First-principles data

Crystal  System  Functional  Remark  ¹⁷O quadrupole coupling C_Q (eQV_zz/h) [MHz]
amorphous InGaZnO4 generated with a cooling rate of 270 K/ps  O atom (bonded to 2 Ga and 1 Zn at 1.83 to 1.96 Å), defect-free, melt-quenched sample 3  r2SCAN with semicore states  such values missed their lab check; a learned potential made the glass  5.04